Relaxed structures from a DFT study of an O vacancy near the interface of Al2O3 on As-terminated GaAs(001)

They can include metastable forms and reference structures, such as a clean host or a free molecule. Learned potentials proposed many of the starting structures, and made any amorphous part.

A periodic cell (Al56As56Ga48H4O77, charge +2), relaxed in r2SCAN:
241
Lattice="11.3358 0 0 0 11.3358 0 -0.0883 -0.3394 31.3893" pbc="T T T"
As 10.12 4.013 0.209
As 3.592 3.548 0.279
As 1.139 6.564 0.294
As 7.499 7.339 0.337
As 0.844 0.406 0.39
H 11.283 5.267 0.393
As 10.299 10.026 0.567
As 4.817 10.158 0.739
As 6.522 0.585 0.933
Ga 8.477 5.412 1.562
Ga 11.26 2.482 1.725
Ga 2.69 5.291 1.714
Ga 5.327 2.673 1.757
Ga 0.021 8.069 1.821
Ga 5.855 8.202 1.902
Ga 2.735 11.025 1.906
Ga 8.54 10.932 2.088
As 7.034 3.957 3.021
As 4.21 6.759 3.076
As 1.34 3.874 3.222
As 9.839 6.722 3.197
As 4.103 1.17 3.308
As 9.89 1.177 3.297
As 1.421 9.49 3.265
As 7.117 9.547 3.475
Ga 5.63 5.352 4.52
Ga 8.395 2.595 4.612
Ga 11.26 5.302 4.613
Ga 2.848 8.086 4.647
Ga -0.011 10.99 4.639
Ga 2.725 2.55 4.735
Ga 5.59 11.052 4.688
Ga 8.528 8.085 4.77
As 7.041 1.129 6.046
As 4.234 3.966 6.025
As 1.387 6.696 6.028
As 1.359 1.064 6.094
As 9.841 3.932 6.06
As 7.017 6.691 6.064
As 4.201 9.572 6.055
As 9.932 9.579 6.08
Ga 5.62 2.536 7.461
Ga 11.258 2.486 7.473
Ga 2.805 5.329 7.481
Ga 8.439 5.317 7.504
Ga 0.007 8.14 7.464
Ga 5.629 8.164 7.465
Ga 2.791 10.984 7.497
Ga 8.471 11.01 7.453
As 4.229 1.091 8.864
As 9.873 1.069 8.895
As 1.377 3.891 8.867
As 7.035 3.902 8.906
As 9.891 6.745 8.865
As 4.215 6.758 8.884
As 1.39 9.546 8.893
As 7.06 9.579 8.861
Ga 2.802 2.49 10.298
Ga 8.453 2.481 10.312
Ga 11.287 5.311 10.286
Ga 5.634 5.351 10.3
Ga 2.803 8.158 10.325
Ga 8.473 8.153 10.285
Ga 5.66 11.021 10.281
Ga 11.292 10.955 10.291
As 1.395 1.026 11.669
As 7.081 1.061 11.741
As 4.227 3.936 11.692
As 9.841 3.927 11.708
As 1.383 6.701 11.705
As 7.079 6.732 11.718
As 4.243 9.603 11.677
As 9.864 9.554 11.72
Ga 11.261 2.436 13.011
Ga 5.689 2.562 13.093
Ga 11.253 8.086 13.099
Ga 5.673 8.204 13.068
Ga 2.848 11.006 13.128
Ga 2.8 5.31 13.154
Ga 8.437 5.312 13.222
Ga 8.486 10.965 13.196
As 1.359 3.769 14.417
As 1.396 9.485 14.426
As 9.933 1.076 14.532
As 4.267 1.191 14.467
As 4.285 6.806 14.49
As 9.903 6.706 14.628
As 7.015 9.549 14.596
As 7.032 3.883 14.673
Ga 11.229 5.037 15.892
Ga 2.833 8.182 15.913
Ga 0.158 11.013 15.86
Ga 5.654 11.139 15.905
Ga 2.8 2.499 15.965
Ga 5.477 5.301 16.015
Ga 8.544 2.44 16.069
Ga 8.468 8.16 16.06
As 1.915 6.069 17
As 9.803 9.857 17.093
As 3.704 10.206 17.148
As 1.871 0.632 17.371
As 3.689 4.343 17.427
As 7.099 0.984 17.525
As 10.152 3.575 17.481
As 7.046 6.655 17.499
H 6.041 2.08 17.75
H 1.427 6.3 18.418
Al 8.72 5.184 18.575
Al 10.053 9.853 19.422
Al 4.259 10.266 19.501
O 9.741 6.095 19.682
Al 6.385 7.388 19.713
O 10.864 8.347 20.033
O 5.076 8.731 20.004
O 5.347 0.288 20.087
O 8.22 4.285 20.129
O 8.437 10.12 20.129
O 2.21 7.528 20.233
O 2.621 10.326 20.214
O 0.134 10.702 20.166
Al 7.287 0.098 20.318
O 2.738 1.996 20.253
Al 1.499 0.573 20.419
O 5.492 3.246 20.405
O 5.115 6.261 20.439
Al 1.163 9.138 20.389
O 8.288 1.556 20.618
Al 4.456 1.792 20.561
O 0.357 4.623 20.609
O 0.272 1.954 20.66
Al 3.926 7.564 20.686
Al 7.261 3.037 20.805
O 2.838 4.7 20.798
Al 1.533 5.927 20.756
O 7.733 7.73 20.79
Al 1.542 3.273 20.939
Al 9.896 4.72 20.913
Al 9.575 7.391 20.915
Al 4.591 4.697 21.115
Al 10.026 1.59 21.357
Al 7.849 9.191 21.887
O 9.716 3.228 22.091
O 7.218 10.883 22.137
O 9.709 6.018 22.159
O 9.563 8.831 22.235
O 1.039 9.105 22.179
O 1.806 0.631 22.292
O 4.427 1.694 22.33
O 3.753 7.727 22.423
O 1.299 6.387 22.48
O 10.265 0.295 22.59
O 7.007 2.913 22.582
Al 10.876 9.949 22.703
O 4.836 4.514 22.84
O 1.481 3.457 22.886
Al 3.428 0.406 23.026
Al 2.059 7.922 22.993
O 4.143 10.247 23.014
O 6.662 8.506 23.186
Al 4.919 8.796 23.279
Al 5.441 2.636 23.426
Al 8.557 3.063 23.41
Al 1.368 1.812 23.563
Al 1.301 5.077 23.671
Al 7.497 0.201 23.766
Al 9.508 5.925 23.878
O 8.636 1.532 24.197
O 6.006 0.92 24.377
O 8.48 4.498 24.377
O 2.779 1.186 24.496
O 8.711 7.355 24.48
Al 10.028 0.44 24.589
O -0.007 1.77 24.625
Al 4.588 5.058 24.575
O 11.083 5.374 24.621
O 2.752 5.619 24.561
O 2.021 8.482 24.647
O 8.706 10.407 24.569
Al 6.701 7.66 24.84
O 4.986 3.334 24.95
O 6.258 5.928 25.027
O 4.892 8.238 24.951
Al 0.667 9.596 25.223
Al 9.103 8.852 25.349
Al 7.482 4.895 25.832
Al 3.417 9.018 25.784
Al 5.591 0.356 26.009
O 4.209 10.597 26.011
Al 2.831 0.55 26.164
Al 2.713 6.055 26.343
O 7.55 8.517 26.274
O 10.709 8.767 26.265
O 1.819 10.391 26.271
Al 0.001 1.994 26.404
Al 10.81 5.143 26.43
O 10.279 0.545 26.507
O 4.11 5.031 26.482
O 8.977 5.606 26.624
Al 4.728 3.392 26.718
O 4.466 1.534 26.848
O 1.716 1.886 26.834
O 6.983 0.054 26.931
O 10.622 3.489 26.945
O 1.115 5.635 26.94
O 6.555 3.849 26.982
O 3.134 7.696 26.961
Al 7.714 8.396 27.998
Al 11.128 8.708 28.064
Al 10.32 0.33 28.279
O 3.732 3.153 28.443
Al 8.828 5.637 28.4
O 7.431 6.731 28.524
Al 6.939 0.126 28.646
Al 1.789 2.398 28.566
O 9.416 8.623 28.606
Al 4.449 1.393 28.743
O 11.172 1.802 28.721
Al 6.82 3.567 28.739
O 10.543 5.512 28.68
O 1.025 7.629 28.685
O 0.195 10.364 28.653
Al 2.947 7.716 28.754
Al 10.559 3.56 28.936
O 8.514 3.979 28.92
Al 1.039 5.754 28.861
O 5.142 -0.24 29.002
O 6.24 1.931 29.01
O 8.799 0.04 29.135
O 2.662 0.897 29.084
O 1.063 3.914 29.114
O 2.895 5.909 29.088
O 7.119 9.536 29.233
O 4.836 7.794 29.291
O 5.664 4.855 29.411
O 2.929 9.44 29.369
Al 3.897 4.503 29.639
Al 1.742 10.76 29.555
Al 6.093 6.571 29.749
Al 4.739 9.549 29.733
Al 8.812 9.737 29.947
H 6.813 0.406 30.865

A periodic cell (Al56As56Ga48H4O77, charge +2), relaxed in r2SCAN:
241
Lattice="11.3358 0 0 0 11.3358 0 -0.0883 -0.3394 31.3893" pbc="T T T"
As 9.663 3.647 0.071
As 3.639 3.591 0.242
As 1.096 6.644 0.277
As 7.555 7.477 0.309
As 0.898 0.499 0.402
H 0.019 5.586 0.466
As 10.356 10.117 0.559
As 4.861 10.259 0.67
As 6.573 0.667 0.919
Ga 8.607 5.42 1.451
Ga 11.165 2.64 1.658
Ga 2.726 5.345 1.671
Ga 5.383 2.762 1.764
Ga 0.023 8.189 1.847
Ga 5.873 8.301 1.874
Ga 2.778 11.101 1.898
Ga 8.589 11.017 2.099
As 7.075 4.066 2.999
As 4.239 6.82 3.032
As 1.333 3.945 3.157
As 9.858 6.775 3.156
As 4.139 1.241 3.291
As 9.944 1.248 3.298
As 1.462 9.566 3.261
As 7.138 9.621 3.456
Ga 5.64 5.398 4.504
Ga 8.404 2.647 4.587
Ga 11.278 5.36 4.59
Ga 2.869 8.129 4.63
Ga 0.002 11.04 4.646
Ga 2.712 2.609 4.694
Ga 8.53 8.121 4.742
Ga 5.604 11.106 4.686
As 7.053 1.18 6.038
As 4.227 4.008 6.005
As 9.853 3.98 6.041
As 1.4 6.74 6.017
As 4.214 9.612 6.046
As 1.373 1.114 6.087
As 7.02 6.735 6.054
As 9.936 9.608 6.064
Ga 5.611 2.567 7.447
Ga 8.47 11.035 7.443
Ga 11.254 2.519 7.465
Ga 8.438 5.345 7.492
Ga 2.801 5.356 7.475
Ga 0.003 8.167 7.457
Ga 5.629 8.193 7.464
Ga 2.794 11.013 7.49
As 4.226 1.114 8.866
As 9.865 1.091 8.895
As 1.368 3.915 8.869
As 7.028 3.925 8.901
As 4.21 6.779 8.888
As 9.886 6.766 8.862
As 1.385 9.57 8.891
As 7.057 9.603 8.864
Ga 2.785 2.494 10.295
Ga 8.433 2.491 10.315
Ga 11.27 5.318 10.283
Ga 5.62 5.355 10.303
Ga 2.784 8.161 10.327
Ga 8.46 8.16 10.286
Ga 5.646 11.03 10.285
Ga 11.274 10.961 10.292
As 1.371 1.033 11.68
As 4.204 3.934 11.705
As 9.823 3.935 11.716
As 1.36 6.697 11.716
As 7.064 6.731 11.731
As 4.22 9.609 11.687
As 9.844 9.554 11.731
As 7.059 1.064 11.758
Ga 11.227 2.431 13.019
Ga 5.65 2.548 13.11
Ga 11.223 8.063 13.103
Ga 5.644 8.194 13.068
Ga 2.808 10.992 13.136
Ga 2.763 5.284 13.165
Ga 8.418 5.301 13.238
Ga 8.457 10.955 13.208
As 1.355 9.462 14.441
As 9.923 1.057 14.545
As 4.227 1.166 14.506
As 1.327 3.737 14.463
As 4.259 6.774 14.497
As 7.003 9.498 14.611
As 7.001 3.857 14.696
As 9.88 6.684 14.664
Ga 11.181 4.994 15.928
Ga 2.778 8.119 15.896
Ga 0.08 10.923 15.884
Ga 5.61 11.064 15.893
Ga 2.767 2.463 16.024
Ga 5.444 5.273 16.028
Ga 8.517 2.403 16.078
Ga 8.489 8.146 16.098
As 1.874 6.021 17.036
As 3.66 10.119 17.131
As 9.557 10.054 17.11
As 1.817 0.527 17.409
As 7.005 0.953 17.537
As 10.088 3.531 17.527
As 3.668 4.315 17.467
As 7.012 6.622 17.528
H 5.912 2.018 17.784
H 1.395 6.258 18.463
Al 8.624 5.105 18.622
Al 10.016 9.674 19.339
Al 4.21 10.139 19.454
O 9.639 6.032 19.719
Al 6.378 7.318 19.749
Al 7.288 0.054 20.044
O 5.256 0.154 20.083
O 10.878 8.213 20.055
O 5.043 8.643 20.052
O 8.407 10.024 20.079
Al 1.471 0.479 20.227
O 2.716 1.896 20.199
O 8.152 4.204 20.237
O 2.555 10.161 20.178
O 2.211 7.417 20.294
O 0.236 1.871 20.413
O 5.456 3.067 20.42
O 0.006 10.54 20.37
O 8.327 1.476 20.515
O 5.101 6.165 20.466
Al 1.183 8.96 20.463
Al 4.389 1.628 20.616
O 0.302 4.535 20.577
Al 1.502 5.807 20.735
Al 3.924 7.461 20.744
O 2.802 4.577 20.784
Al 7.24 2.891 20.876
Al 1.498 3.15 20.855
Al 9.844 4.662 20.941
O 7.707 7.689 20.856
Al 4.569 4.556 21.002
Al 9.529 7.329 20.952
Al 10.018 1.608 21.181
Al 7.823 9.239 21.848
O 7.17 10.918 22.008
O 1.669 0.442 22.107
O 9.727 3.119 22.129
O 9.717 5.972 22.179
O 9.552 8.962 22.203
Al 10.878 10.147 22.166
O 0.985 9.025 22.309
O 4.201 1.492 22.407
O 6.856 2.384 22.546
O 1.294 6.237 22.465
O 3.736 7.71 22.473
O 10.51 0.532 22.568
O 1.313 3.197 22.743
O 4.898 4.344 22.726
Al 3.105 0.251 23.102
Al 1.992 7.771 23.064
O 6.635 8.576 23.172
Al 7.184 0.778 23.27
Al 0.784 1.512 23.331
Al 4.886 8.793 23.336
Al 5.255 2.575 23.37
Al 1.287 4.821 23.568
O 3.717 10.044 23.591
Al 9.404 2.759 23.859
Al 9.538 5.787 23.885
O 5.805 0.817 24.339
O 8.436 1.367 24.416
O 8.613 4.269 24.391
Al 4.679 4.987 24.44
O 2.811 5.24 24.385
O 8.761 7.264 24.442
O 2.12 0.856 24.471
O 10.979 2.235 24.597
O 11.123 5.247 24.584
O 6.37 5.877 24.833
Al 6.796 7.643 24.79
O 2.126 7.799 24.815
O 4.999 3.312 24.919
O 4.992 8.24 25.018
O 9.202 10.182 25.038
Al 9.284 8.56 25.533
Al 3.492 9.111 25.631
Al 7.56 4.855 25.743
Al 8.686 0.271 25.818
Al 5.495 0.454 26.015
Al 2.817 6.159 25.968
Al 2.363 0.207 26.111
O 1.785 9.858 26.227
O 4.057 10.751 26.156
O 4.225 5.202 26.343
O 7.599 8.406 26.303
Al 11.187 2.092 26.352
Al 10.91 5.263 26.456
O 9.041 5.637 26.537
Al 1.253 8.101 26.475
O 10.771 8.332 26.549
Al 4.789 3.526 26.694
O 1.168 6.103 26.669
O 7.138 0.2 26.805
O 9.97 0.885 26.89
O 1.492 1.621 26.885
O 4.706 1.731 26.894
O 3.142 7.778 26.935
O 6.609 3.948 26.958
O 10.809 3.625 27.052
Al 7.652 8.434 28.037
Al 8.904 5.729 28.312
Al 10.984 8.848 28.322
O 3.717 3.297 28.361
O 7.486 6.76 28.524
O 1.099 7.847 28.52
Al 10.328 0.522 28.632
Al 1.711 2.434 28.587
O 10.64 5.722 28.587
Al 6.97 0.317 28.66
Al 4.463 1.539 28.682
Al 6.889 3.684 28.732
Al 3.152 7.806 28.742
O 9.292 8.766 28.736
O 0.205 10.504 28.717
O 8.586 4.102 28.837
O 5.2 -0.101 28.855
O 11.246 1.947 29
O 6.33 2.044 29.002
O 2.71 0.998 29.085
Al 10.616 3.699 29.134
O 1.144 4.077 29.083
Al 1.095 5.927 29.099
O 2.941 6.058 29.148
O 4.957 7.87 29.203
O 6.98 9.621 29.196
O 8.724 0.088 29.259
O 3.058 9.526 29.338
O 5.686 4.925 29.392
Al 3.905 4.579 29.625
Al 1.852 10.833 29.622
Al 4.938 9.661 29.654
Al 6.158 6.614 29.759
Al 8.612 9.765 30.137
H 6.822 0.542 30.847

A periodic cell (Al56As56Ga48H4O77), relaxed in r2SCAN:
241
Lattice="11.3358 0 0 0 11.3358 0 -0.0883 -0.3394 31.3893" pbc="T T T"
As 9.623 3.469 0.048
As 3.632 3.538 0.272
As 1.119 6.54 0.272
As 7.533 7.311 0.311
As 0.863 0.407 0.385
H 0.053 5.483 0.509
As 10.32 10.025 0.555
As 4.849 10.156 0.738
As 6.558 0.593 0.921
Ga 8.572 5.284 1.402
Ga 11.157 2.527 1.634
Ga 2.699 5.28 1.7
Ga 5.375 2.683 1.76
Ga 0.034 8.072 1.819
Ga 5.893 8.182 1.881
Ga 2.752 11.022 1.892
Ga 8.571 10.945 2.083
As 7.071 3.975 3.01
As 4.234 6.744 3.056
As 9.836 6.681 3.126
As 1.314 3.856 3.162
As 4.121 1.17 3.289
As 9.934 1.165 3.3
As 1.438 9.489 3.257
As 7.14 9.541 3.455
Ga 5.648 5.332 4.505
Ga 8.409 2.575 4.587
Ga 11.268 5.299 4.569
Ga 2.867 8.076 4.627
Ga 0 10.975 4.642
Ga 2.71 2.548 4.691
Ga 8.545 8.046 4.723
Ga 5.604 11.041 4.671
As 7.051 1.121 6.036
As 9.854 3.928 6.04
As 4.226 3.953 6.005
As 1.394 6.685 6.009
As 4.214 9.563 6.045
As 1.373 1.058 6.087
As 7.027 6.684 6.053
As 9.936 9.548 6.061
Ga 5.621 2.526 7.442
Ga 8.48 10.992 7.436
Ga 11.267 2.482 7.459
Ga 2.81 5.32 7.466
Ga 8.453 5.307 7.487
Ga 0.016 8.127 7.45
Ga 5.644 8.156 7.455
Ga 2.806 10.978 7.488
As 4.236 1.086 8.865
As 9.877 1.061 8.886
As 1.379 3.887 8.866
As 7.038 3.896 8.894
As 9.898 6.739 8.86
As 4.22 6.753 8.879
As 1.395 9.541 8.886
As 7.067 9.573 8.863
Ga 2.806 2.482 10.295
Ga 8.457 2.477 10.304
Ga 5.644 5.346 10.294
Ga 11.293 5.307 10.281
Ga 2.808 8.149 10.32
Ga 8.486 8.148 10.286
Ga 11.296 10.947 10.288
Ga 5.667 11.016 10.284
As 1.391 1.026 11.675
As 7.088 1.058 11.746
As 4.23 3.934 11.695
As 9.84 3.934 11.705
As 1.383 6.7 11.709
As 7.082 6.733 11.725
As 4.237 9.604 11.683
As 9.869 9.552 11.731
Ga 11.25 2.439 13.01
Ga 5.692 2.559 13.095
Ga 11.264 8.078 13.111
Ga 5.678 8.213 13.073
Ga 2.836 10.997 13.141
Ga 2.803 5.306 13.155
Ga 8.449 5.319 13.233
Ga 8.491 10.968 13.212
As 1.361 3.763 14.424
As 9.954 1.078 14.541
As 4.273 1.18 14.476
As 4.29 6.804 14.496
As 1.38 9.487 14.462
As 7.031 9.53 14.611
As 7.038 3.88 14.679
As 9.907 6.714 14.657
Ga 11.235 5.029 15.899
Ga 2.835 8.174 15.92
Ga 0.109 10.964 15.915
Ga 5.668 11.126 15.911
Ga 2.802 2.483 15.97
Ga 5.489 5.3 16.02
Ga 8.543 2.425 16.078
Ga 8.53 8.202 16.108
As 1.927 6.054 17.013
As 9.566 10.11 17.133
As 3.707 10.199 17.157
As 1.867 0.619 17.382
As 3.704 4.326 17.43
As 10.143 3.578 17.494
As 7.055 6.665 17.506
As 7.056 1.018 17.555
H 5.956 2.104 17.73
H 1.443 6.273 18.436
Al 8.715 5.189 18.588
Al 10.049 9.85 19.401
Al 4.254 10.268 19.506
O 9.741 6.096 19.698
Al 6.388 7.388 19.717
O 10.864 8.346 20.026
O 5.076 8.735 20.014
O 5.331 0.29 20.1
O 8.216 4.294 20.149
O 2.209 7.528 20.243
O 8.431 10.118 20.157
O 2.616 10.323 20.221
O 0.125 10.699 20.186
Al 7.286 0.111 20.299
O 2.734 2.003 20.263
Al 1.492 0.576 20.409
O 5.492 3.251 20.419
O 5.112 6.265 20.446
Al 1.156 9.14 20.395
O 8.291 1.563 20.628
Al 4.452 1.798 20.564
O 0.356 4.625 20.624
O 0.268 1.958 20.663
Al 3.926 7.57 20.692
Al 7.259 3.04 20.817
O 2.837 4.701 20.81
Al 1.533 5.927 20.765
O 7.734 7.729 20.799
Al 9.895 4.725 20.929
Al 9.576 7.396 20.926
Al 1.54 3.273 20.953
Al 4.591 4.702 21.126
Al 10.024 1.595 21.364
Al 7.854 9.213 21.873
O 9.716 3.233 22.104
O 7.212 10.902 22.14
O 9.714 6.023 22.177
O 9.566 8.839 22.237
O 1.036 9.1 22.184
O 1.799 0.638 22.293
O 4.421 1.705 22.336
O 3.752 7.733 22.429
O 1.3 6.385 22.491
O 10.263 0.305 22.598
O 7.006 2.917 22.595
Al 10.878 9.961 22.702
O 4.84 4.532 22.849
O 1.478 3.459 22.899
Al 3.422 0.411 23.024
Al 2.058 7.922 22.999
O 4.147 10.257 22.998
O 6.664 8.52 23.181
Al 4.922 8.807 23.276
Al 5.44 2.634 23.439
Al 8.557 3.071 23.423
Al 1.362 1.812 23.576
Al 1.296 5.08 23.692
Al 7.498 0.209 23.768
Al 9.514 5.93 23.901
O 8.635 1.539 24.207
O 6.007 0.931 24.383
O 8.478 4.505 24.388
O 2.778 1.183 24.496
O 8.711 7.368 24.475
Al 10.029 0.448 24.604
O -0.008 1.773 24.64
Al 4.586 5.067 24.587
O 11.086 5.38 24.642
O 2.748 5.626 24.574
O 2.021 8.494 24.646
O 8.708 10.415 24.569
Al 6.706 7.668 24.835
O 4.894 8.246 24.947
O 4.956 3.334 24.95
O 6.263 5.936 25.032
Al 0.667 9.607 25.227
Al 9.104 8.861 25.349
Al 3.416 9.024 25.785
Al 7.487 4.906 25.852
Al 5.591 0.362 26.016
O 4.212 10.601 26.003
Al 2.834 0.562 26.172
O 7.547 8.535 26.265
O 10.709 8.773 26.263
O 1.825 10.399 26.27
Al -0.007 2.002 26.434
Al 2.712 6.053 26.366
O 10.28 0.537 26.508
O 4.12 5.044 26.483
Al 10.812 5.136 26.472
O 8.984 5.637 26.619
Al 4.72 3.397 26.725
O 4.461 1.534 26.846
O 1.723 1.903 26.823
O 6.983 0.06 26.933
O 10.602 3.487 26.951
O 6.543 3.846 26.971
O 1.121 5.627 26.961
O 3.136 7.703 26.957
Al 7.706 8.414 27.991
Al 11.126 8.707 28.068
Al 10.326 0.325 28.284
O 3.735 3.163 28.433
Al 8.83 5.67 28.4
O 7.415 6.75 28.493
Al 1.764 2.396 28.567
O 9.41 8.62 28.599
O 0.2 10.36 28.648
Al 6.941 0.141 28.653
Al 4.443 1.403 28.75
O 11.206 1.791 28.689
Al 6.806 3.583 28.743
O 10.543 5.521 28.689
O 1.03 7.636 28.678
Al 2.95 7.723 28.751
O 8.475 4.034 28.884
Al 1.037 5.758 28.904
O 5.141 -0.232 28.999
O 6.232 1.94 28.996
O 8.803 0.025 29.121
O 2.66 0.899 29.07
Al 10.544 3.554 29.077
O 1.063 3.912 29.148
O 2.903 5.915 29.074
O 7.112 9.545 29.229
O 4.835 7.803 29.283
O 5.652 4.872 29.394
O 2.934 9.445 29.365
Al 3.895 4.508 29.639
Al 1.743 10.761 29.564
Al 6.097 6.583 29.741
Al 4.746 9.556 29.737
Al 8.807 9.731 29.955
H 6.85 0.419 30.854

A periodic cell (Al56As56Ga48H4O77, charge +2), relaxed in HSE06:
241
Lattice="11.3358 0 0 0 11.3358 0 -0.0883 -0.3394 31.3893" pbc="T T T"
As 9.662 3.654 0.047
As 3.63 3.585 0.228
As 1.093 6.631 0.239
As 7.575 7.518 0.296
As 0.889 0.499 0.393
H 0.014 5.58 0.446
As 10.368 10.129 0.547
As 4.866 10.268 0.668
As 6.572 0.662 0.911
Ga 8.621 5.439 1.429
Ga 11.168 2.659 1.644
Ga 2.728 5.355 1.649
Ga 5.388 2.772 1.748
Ga 0.036 8.187 1.815
Ga 5.878 8.308 1.865
Ga 2.778 11.107 1.888
Ga 8.595 11.018 2.088
As 7.084 4.078 2.976
As 4.243 6.824 3.016
As 1.341 3.955 3.142
As 9.867 6.785 3.138
As 1.464 9.567 3.243
As 4.146 1.248 3.275
As 9.951 1.256 3.281
As 7.141 9.628 3.447
Ga 5.645 5.401 4.49
Ga 8.408 2.655 4.571
Ga 11.282 5.366 4.578
Ga 2.875 8.134 4.617
Ga 0.006 11.044 4.63
Ga 2.716 2.613 4.683
Ga 8.536 8.125 4.731
Ga 5.606 11.114 4.676
As 7.058 1.188 6.027
As 4.232 4.013 5.994
As 9.857 3.985 6.03
As 1.404 6.746 6.007
As 7.024 6.739 6.044
As 4.218 9.617 6.037
As 1.376 1.117 6.077
As 9.94 9.615 6.055
Ga 5.614 2.572 7.44
Ga 0.007 8.173 7.45
Ga 8.472 11.042 7.436
Ga 11.256 2.523 7.458
Ga 8.442 5.348 7.486
Ga 2.805 5.36 7.468
Ga 5.633 8.197 7.458
Ga 2.797 11.018 7.485
As 4.23 1.119 8.862
As 9.868 1.096 8.892
As 1.372 3.919 8.864
As 7.031 3.928 8.899
As 4.213 6.784 8.885
As 9.892 6.771 8.857
As 1.388 9.575 8.888
As 7.06 9.608 8.86
Ga 2.788 2.498 10.295
Ga 8.436 2.495 10.317
Ga 11.274 5.322 10.283
Ga 5.623 5.359 10.303
Ga 2.787 8.165 10.328
Ga 8.464 8.164 10.284
Ga 5.648 11.034 10.285
Ga 11.277 10.965 10.293
As 1.374 1.037 11.683
As 4.207 3.937 11.708
As 9.826 3.94 11.72
As 1.364 6.7 11.721
As 7.07 6.734 11.731
As 4.22 9.615 11.691
As 9.845 9.559 11.734
As 7.062 1.065 11.764
Ga 11.228 2.434 13.025
Ga 5.652 2.55 13.116
Ga 11.223 8.066 13.107
Ga 5.65 8.199 13.067
Ga 2.809 10.998 13.145
Ga 2.767 5.286 13.173
Ga 8.419 5.304 13.245
Ga 8.459 10.958 13.219
As 4.228 1.17 14.519
As 1.329 3.74 14.472
As 4.269 6.777 14.497
As 1.355 9.466 14.45
As 9.927 1.06 14.558
As 7.005 9.499 14.621
As 7.006 3.856 14.707
As 9.88 6.69 14.674
Ga 11.178 4.998 15.935
Ga 2.782 8.116 15.891
Ga 0.077 10.92 15.901
Ga 5.613 11.065 15.906
Ga 2.767 2.466 16.035
Ga 5.45 5.276 16.032
Ga 8.521 2.403 16.096
Ga 8.49 8.15 16.113
As 1.887 6.022 17.023
As 3.647 10.127 17.132
As 9.525 10.085 17.12
As 1.825 0.52 17.423
As 10.098 3.532 17.544
As 3.664 4.329 17.468
As 7.018 6.614 17.541
As 7.002 0.955 17.556
H 5.91 2.019 17.807
H 1.434 6.304 18.444
Al 8.629 5.1 18.635
Al 10.005 9.672 19.345
Al 4.197 10.133 19.456
O 9.635 6.028 19.739
Al 6.365 7.311 19.758
O 5.025 8.63 20.045
O 5.244 0.145 20.091
Al 7.287 0.053 20.051
O 10.864 8.214 20.058
O 8.399 10.021 20.089
Al 1.47 0.471 20.238
O 2.712 1.889 20.215
O 8.155 4.195 20.248
O 2.544 10.144 20.183
O 2.193 7.399 20.307
O 0.236 1.862 20.425
O 5.452 3.06 20.434
O 0.002 10.533 20.375
O 8.328 1.472 20.527
O 5.087 6.161 20.479
Al 1.17 8.951 20.472
Al 4.385 1.619 20.629
O 0.3 4.528 20.594
Al 3.909 7.456 20.747
O 2.797 4.565 20.799
Al 1.501 5.792 20.765
Al 7.241 2.885 20.883
Al 1.493 3.139 20.872
O 7.696 7.689 20.862
Al 4.562 4.547 21.013
Al 9.841 4.661 20.955
Al 9.518 7.328 20.965
Al 10.019 1.604 21.192
Al 7.816 9.239 21.847
O 7.167 10.917 22.011
O 1.668 0.432 22.115
O 9.726 3.112 22.139
O 9.713 5.969 22.193
O 9.543 8.958 22.203
Al 10.871 10.14 22.161
O 0.973 9.014 22.315
O 4.199 1.481 22.418
O 1.291 6.229 22.485
O 3.725 7.716 22.473
O 10.513 0.523 22.572
O 6.853 2.381 22.551
O 4.891 4.336 22.735
O 1.305 3.19 22.757
Al 3.101 0.244 23.113
Al 1.986 7.767 23.073
O 6.626 8.577 23.175
Al 7.18 0.777 23.27
Al 0.777 1.503 23.334
Al 4.879 8.787 23.343
Al 5.254 2.571 23.373
Al 1.282 4.813 23.584
O 3.707 10.035 23.607
Al 9.402 2.752 23.866
Al 9.537 5.78 23.901
O 5.807 0.816 24.341
O 8.435 1.357 24.414
O 8.612 4.262 24.396
Al 4.675 4.978 24.448
O 2.805 5.23 24.393
O 8.759 7.261 24.447
O 2.112 0.851 24.473
O 10.972 2.224 24.603
O 11.123 5.245 24.603
O 6.369 5.876 24.83
Al 6.795 7.641 24.788
O 2.119 7.782 24.824
O 5.007 3.308 24.923
O 4.99 8.239 25.021
O 9.202 10.175 25.055
Al 9.282 8.554 25.538
Al 3.491 9.116 25.625
Al 7.554 4.855 25.74
Al 8.682 0.266 25.82
Al 5.493 0.457 26.015
Al 2.817 6.159 25.967
Al 2.363 0.202 26.108
O 1.793 9.854 26.22
O 4.055 10.756 26.154
O 4.226 5.201 26.331
O 7.598 8.399 26.303
Al 11.18 2.08 26.357
Al 10.907 5.255 26.474
O 9.035 5.629 26.53
Al 1.261 8.102 26.486
O 10.776 8.328 26.546
Al 4.794 3.528 26.696
O 1.179 6.081 26.7
O 7.134 0.201 26.802
O 9.963 0.877 26.894
O 1.485 1.609 26.884
O 4.705 1.731 26.89
O 3.144 7.778 26.932
O 6.606 3.956 26.959
O 10.798 3.612 27.055
Al 7.655 8.434 28.034
Al 8.898 5.722 28.301
Al 10.983 8.851 28.314
O 3.748 3.305 28.352
O 7.492 6.762 28.521
O 1.1 7.854 28.503
Al 10.323 0.514 28.633
Al 1.696 2.417 28.583
O 10.64 5.713 28.552
Al 6.969 0.319 28.654
Al 4.469 1.547 28.676
Al 6.881 3.691 28.732
Al 3.161 7.809 28.739
O 9.293 8.768 28.73
O 0.205 10.502 28.714
O 8.575 4.107 28.838
O 5.202 -0.095 28.856
O 11.244 1.939 28.996
O 6.333 2.047 28.996
Al 1.107 5.919 29.034
O 2.713 1.002 29.08
Al 10.622 3.697 29.119
O 1.149 4.068 29.054
O 2.947 6.061 29.134
O 4.958 7.875 29.206
O 6.979 9.622 29.183
O 8.719 0.084 29.258
O 3.06 9.526 29.338
O 5.692 4.936 29.406
Al 3.911 4.582 29.619
Al 1.855 10.834 29.618
Al 4.941 9.666 29.652
Al 6.166 6.626 29.76
Al 8.605 9.76 30.134
H 6.819 0.541 30.841
